{"formula": "Ba2ScBiO6", "sg": "Fm-3m", "case": "Sb-for-Bi substitution, sublattice concentration 1/4", "xc": "HSE", "energy of substitution [eV]": -2.81}
{"formula": "Ca5In", "sg": "P4/mmm", "case": "Ag-for-In substitution, sublattice concentration 1/4", "xc": "PET-OMat-S (machine-learned potential)", "energy of substitution [eV]": 0.37}
{"formula": "Zr2TiNb3N6", "sg": "P3m1", "case": "C-for-N substitution (site 3 of 6), sublattice concentration 1/24", "xc": "PET-MAD-S 1.6 (machine-learned potential)", "energy of substitution [eV]": 1.71}
{"formula": "D019 WCo3", "sg": "P6_3/mmc", "case": "Si-for-Co substitution, sublattice concentration 1/18", "xc": "r²SCAN", "energy of substitution [eV]": -0.59}
{"formula": "Zr5Sn3P", "sg": "P6_3/mcm", "case": "Sb-for-Sn substitution, sublattice concentration 1/12", "xc": "PET-OMat-S (machine-learned potential)", "energy of substitution [eV]": -0.29}
{"formula": "Sc3SnN2", "sg": "P6_3/mmc", "case": "P-for-N substitution, sublattice concentration 1/12", "xc": "DFT-LDA", "remark": "doubtful: it includes the strain energy of another functional's geometry", "energy of substitution [eV]": 2.95}
{"formula": "Ge3Zr2TiO9", "sg": "P3", "case": "Sn substituting for Ge (site 2 of 3), 1 in 9", "xc": "GGA-PBEsol", "energy of substitution [eV]": -0.37}
{"formula": "LaRhSn", "sg": "P31m", "case": "Bi-for-Sn substitution, sublattice concentration 1/9", "xc": "GGA-PBEsol", "energy of substitution [eV]": 0.24}